Calculated properties

crystal & space group & case & method & remark & result \\
\hline
AlAs & - & under biaxial strain of -4.5% in the (110) plane, other dimensions fixed & r2SCAN & - & energy relative to the unstrained cell 59.23 meV/atom; mean in-plane stress, positive in tension -9.994 GPa \\
rutile MoO$_{2}$ & #136 & +1.2% strain applied along the [001] axis & CHGNet 0.3.0 (machine-learned potential) & - & energy relative to the unstrained cell 1.010 meV/atom; uniaxial stress, positive in tension 2.107 GPa \\
rutile GeO$_{2}$ & - & under biaxial strain of +2% in the (100) plane, other dimensions fixed & MACE-MPA-0 (machine-learned potential) & - & energy relative to the unstrained cell 12.25 meV/atom; mean in-plane stress, positive in tension 9.703 GPa \\
Ta$_{3}$TiVC$_{5}$ & #107 & +2.25% strain applied along the [001] axis & MACE-MPA-0 (machine-learned potential) & - & energy relative to the unstrained cell 9.816 meV/atom; uniaxial stress, positive in tension 12.70 GPa \\
SnGe2SeTe2 & P3m1 & +5.4% shear strain between [0001] and [1-100] & LDA & - & energy relative to the unstrained cell 10.26 meV/atom; shear stress 2.306 GPa \\
CaF2-type CoSi$_{2}$ & - & (110) biaxial strain, ε = -0.75% & GFN1-xTB (tight binding) & - & energy relative to the unstrained cell 1.043 meV/atom; mean in-plane stress, positive in tension -1.781 GPa \\
TaMoCo$_{6}$ & #187 & (0001) biaxial strain, ε = -0.75% & PET-OMat-S (machine-learned potential) & - & energy relative to the unstrained cell 2.100 meV/atom; mean in-plane stress, positive in tension -3.858 GPa \\
LiAsF$_{6}$ & #148 & (0001) biaxial strain, ε = +1.6% & r2SCAN & doubtful: the pseudopotential, basis or grid may have caused an error & energy relative to the unstrained cell -0.239 meV/atom; mean in-plane stress, positive in tension 0.510 GPa \\